Computed values

r²SCAN gives PtSn4 (No. 68) (remark: doubtful: it includes the strain energy of another functional's geometry) a formation energy from the elements of -0.2 eV atom⁻¹.

GGA-PBE gives a neutral Te-on-Zn antisite defect in CsLaZnTe3 (No. 63) (simulation box of 36 atoms) a mean radial displacement of the defect's first coordination shell (positive outward) of 0.390 Å and a largest displacement magnitude among host-lattice atoms of 0.530 Å.

rev-vdW-DF2 gives the (11-20) facet of AlB2-type TaB2 (No. 191) (7.7 Å thin film) (remark: doubtful: it includes the strain energy of another functional's geometry) an E_surf of 2.7 J/m².

HSE06@PBE predicts that a neutral Se vacancy (4-fold site) in a sheet of Bi2OSe2 (20-atom cell) has a calculated maximum gap around the Fermi energy of 0.918 eV and a calculated occupied-unoccupied gap of 0.918 eV.

GGA-PBEsol predicts that the (001) facet of TaSTe (No. 119) (10.4 Å thin film) has an E_surf of 0.4 J/m².

PBEsol+D3 gives the (0001) facet of alpha-quartz GeO2 (No. 152) (9.4 Å thin film) an E_surf of 1.2 J/m².

r2SCAN+D3(BJ) predicts that an isolated sheet of Sb2Se3 (No. 62) (1 monolayer) has a calculated min. direct gap of 1.081 eV. Measurements on bulk Sb2Se3 (orthorhombic, Pnma) find a smallest direct gap of 1.17 eV (298 K).

rev-vdW-DF2 predicts that an isolated sheet of 1T-PtSe2 (No. 164) (1 monolayer) has an ionisation energy of 5.8 eV.